DFT results

At the ωB97M-V//r2SCAN+rVV10 with a CCSD(T) cluster correction level, the etch step (*O)SiF3 + H2O(g) → *OH + SiF3(OH)(g) (H2O breaking the last Si-O back bond; once the site has reacted with 2 HF) on α-cristobalite SiO2(101) with a single-silanol density of 4.9 × 10^14 cm⁻² (1.63 nm² cell) (remark: r2SCAN+rVV10 missed its lab check on barriers) shows a reaction barrier with respect to the adsorbed reactant of 1.51 eV, an ETS relative to the separated reactants of 0.90 eV and an Ea,rev (from the adsorbed products) of 1.12 eV.
According to HSE06-D3(BJ)//r2SCAN+rVV10, the reaction SiCl3* → SiCl2* + Cl* (decomposition of an adsorbed fragment; the group's Cl moves to a surface Si atom that is two bonds from its site, and its Si atom bonds to a surface Si atom that is two bonds from its site) at the two atoms of one dimer (Si-SiCl3 and Si-Cl) on otherwise uncovered silicon (001) surface with 2×1 periodicity (2.36 nm² cell) (remark: r2SCAN+rVV10 missed its lab check on barriers; a state with two lone dangling bonds may have a lower, spin-polarized form) has an activation energy of 0.92 eV and a backward reaction barrier of 1.48 eV.